Computed values

1. N$_2$O$_2$VY$_2$ [P$\bar{6}$m2, hexagonal], at 2.5 GPa: MACE-MPA-0 (machine-learned potential) mean atomic volume 13.4 A^3/atom
2. NbO$_6$Sr$_2$Zr [I4/m, tetragonal], +1.2% biaxial strain in the (100) plane: CHGNet 0.3.0 (machine-learned potential) mean atomic volume 14.1 A^3/atom
3. ordered In$_{0.75}$Al$_{0.25}$As [R3m, rhombohedral], -1.5% biaxial strain in the (0001) plane: CHGNet 0.3.0+D3(BJ) (machine-learned potential) mean atomic volume 26.3 A^3/atom
4. ordered RuGe$_{0.25}$Si$_{0.75}$ [R3, rhombohedral], +4.5% uniaxial strain along [0001]: PBEsol mean atomic volume 13.5 A^3/atom